{"formula": "h-BN", "sg": "P63/mmc", "case": "pair made of a nitrogen vacancy defect and beryllium substituting for boron, at the measured lattice, charge -1, spin 1/2, about C2v symmetry, nucleus: N with 3 B at 1.44 to 1.45 Å, 4.09 Å from the atom with the most spin, mean of 2 alike", "xc": "DD-PBE0 on HSE06 geometries", "isotropic ¹⁴N hyperfine coupling a [MHz]": 1.51, "axial ¹⁴N hyperfine coupling b (A∥ = a + 2b) [MHz]": 0.40, "quadrupole coupling eQVzz/h of ¹⁴N [MHz]": -0.15, "net spin on the atom (in its Voronoi cell) [electrons]": 0.008}